AlGaInSb3 (space group P3m1, trigonal); PET-MAD-S 1.6 (machine-learned potential); shear modulus (Hill average) 25.51 GPa; Young's modulus (Hill average) 64.82 GPa; elastic constant C11 84.41 GPa; elastic constant C12 32.01 GPa; elastic constant C13 23.01 GPa; elastic constant C33 98.91 GPa